Calculated properties

HSE06 predicts that HgCd2S3 (space group Cc) has a computed energy band gap of 1.49 eV.

r2SCAN+DMFT at 600 K with a fixed double counting, paramagnetic, with an assumed rate for phonons predicts that monoclinic Fe5Ni7 (space group C2/m, No. 12) has an electrical resistivity at 600 K from dynamical mean-field theory of 84 μΩ-cm and a DMFT Seebeck coefficient at 600 K of 9.7 uV/K.

r²SCAN gives cementite-type Fe3B an incompressibility of 210 GPa.

r²SCAN gives tetragonal Ag2GaBS4 (space group I-4, No. 82) a lattice thermal conductivity along the a axis at 300 K from the Boltzmann transport equation with r2SCAN of 1.04 W/(m·K), a b-axis κ_l at T = 300 K obtained by solving the BTE with the r²SCAN functional of 1.04 W/(m·K), a c-axis phonon thermal conductivity κ_ph at T = 300 K (Boltzmann transport equation, r²SCAN meta-GGA) of 0.80 W/(m·K), a r2SCAN BTE mean free path Λ_50 at 50% thermal conductivity accumulation at 300 K of 6.9 nm, an isotopically pure average lattice thermal conductivity at 300 K (r2SCAN, BTE) of 0.97 W/(m·K) and a 4ph scattering rate Γ_4ph normalised by the total rate for heat-carrying modes at 300 K (BTE with r2SCAN force constants) of 29.1 %.